{"compound": "B diffusion along the Σ = 5 symmetrical [001] tilt boundary on the (310) plane in body-centred cubic W", "method": "DFT-r2SCAN", "remark": "this method missed its lab check", "energy of B in the substitutional position above its ground-state configuration there [eV]": 2.81, "energy difference between interstitial B and the most stable state of B there [eV]": 0.00}